amorphous In-Ga-Zn oxide (In:Ga:Zn = 1:1:2), Zn atom (bonded to 4 O; 2.40 Å from the defect) at interstitial H (charge -1; as a hydroxyl; nearest metals Zn at 2.3 Å, Zn at 2.4 Å, In at 2.5 Å, Zn at 2.8 Å and Zn at 3.1 Å) by r2SCAN meta-GGA (remark: such values missed their lab check; a learned potential made the glass; metals trap two of the electrons, and in HSE06 such forms are almost never as stable as charge +1) => ⁶⁷Zn quadrupole coupling C_Q (eQV_zz/h) -16.4 MHz, η (EFG) 0.69